At the HSEsol+SOC level, the (10-10) surface of Sc6RuP2 in P-62m (18.5 Å film) shows a work function φ of 2.76 eV.
According to GGA-PBEsol, a (110)-oriented ordered Hf0.5Ti1.5CN surface in P4mm, tetragonal (film thickness 10.9 Å) has a work function φ of 3.37 eV.
At the GGA-PBEsol level, ScGaN2 in R-3m shows a cell volume per atom of 10.3 Å³/atom.
At the OFR2 level, a (100) surface slab of YRh2Ga2 (~8 Å thick, indexed on the ordered crystal's axes, outermost Ga replaced by Ge) shows a density of states within about 0.2 eV of the Fermi energy of 0.643 states/eV per atom.
According to r2SCAN+SOC, a (010)-oriented CaAgGe2 surface in Pnma, orthorhombic (film thickness 10.8 Å) (remark: doubtful: it includes the strain energy of another functional's geometry) has a surface energy σ of 0.93 J/m2.
According to HSE, a Fe_Rh center in V6RhCu in Pm-3, cubic (site fraction 1/4) has a substitution energy E_sub of 2.29 eV.
At the r2SCAN+D3(BJ) level, a sheet of NbSeSI2 in P-1 (2 layers) shows an EA of 3.83 eV.
According to r2SCAN+rVV10, an Au_Ge center in Cu2GeS3 in Imm2, orthorhombic (site fraction 1/5) (remark: doubtful: it includes the strain energy of another functional's geometry) has a substitution energy E_sub of 1.39 eV.
According to CHGNet 0.3.0 (machine-learned potential), MnFe2F8 in I-42m, tetragonal (remark: not the ground state; without LO-TO splitting) has a top zone-centre optical mode of 538 1/cm.
According to GGA-PBEsol, IrNi5 in Amm2 has a formation energy per atom of 0.05 eV per atom.
At the r2SCAN+rVV10 level, a Cd_B center in zinc-blende BP in F-43m, cubic (site fraction 1/27) (remark: doubtful) shows a total magnetic moment per cell of 0.407 Bohr magnetons and a maximum local spin moment of 0.024 Bohr magnetons.
According to AM05, an Y_Sc center in ScIn3S6 in P2_1/m, monoclinic (site fraction 1/4) (remark: doubtful: it includes the strain energy of another functional's geometry) has a substitution energy E_sub of -0.85 eV.
At the rev-vdW-DF2 level, Hf2ZrS5Te in P1, triclinic (remark: doubtful) shows an effective mass of electrons of 0.54 m_e.
At the MACE-MPA-0 (machine-learned potential) level, SnGe2SiC2 in P1 (remark: doubtful: it relaxed to a cell whose proportions differ from the given one's by over 8%) shows a cell volume per atom of 16.4 Å³/atom.
According to r2SCAN+SOC, a (0001) film of MnIr2Al4 (about 13 Å thick (on the ordered crystal's own axes)) has a magnetic moment per atom of 0.46 μB per atom.
According to HSE, Sr2ZrO4 in Pbam, orthorhombic has a theoretical VBM–CBM gap of 5.15 eV.
According to r²SCAN, a (001)-oriented Fe4B3 surface in C2/c, monoclinic (film thickness 11.1 Å) (remark: doubtful) has a work function φ of 4.54 eV.
At the GGA-PBEsol level, a (110)-oriented GaAlNAs surface in P222_1, orthorhombic (film thickness 7.1 Å) shows an ionisation energy of 4.95 eV.
According to PET-OMAD-S (machine-learned potential), a Ga_Ge center (site 2 of 3) in La2PdAu3Ge4 in P-4m2, tetragonal (site fraction 1/16) has a substitution energy E_sub of -0.28 eV.
According to LDA, Ca2Ni3P4 in P-4m2, tetragonal has a density of states within about 0.4 eV of the Fermi energy of 0.494 states/eV per atom.
At the HSE level, a Sn_In center (site 7 of 8) in ordered InP0.5As0.375Sb0.125 in Cm, monoclinic (site fraction 1/16) (remark: doubtful: it includes the strain energy of another functional's geometry) shows a substitution energy E_sub of 1.25 eV.
According to GGA-PBEsol, MnCo2Al3 in P4/mmm has a magnetic moment per atom of 0.30 μB per atom.
According to optB86b-vdW, a nanosheet of YbOBr in P4/nmm, tetragonal (1 layer thick) (remark: 4f levels left out) has an ionisation energy of 7.31 eV.
According to HSE06+D3(BJ), Al substituting for W (site 2 of 2) in W2V2S5Se3 in P3m1 (1 in 6) has a total magnetic moment per cell of 8.119 Bohr magnetons and a maximum local spin moment of 1.210 Bohr magnetons.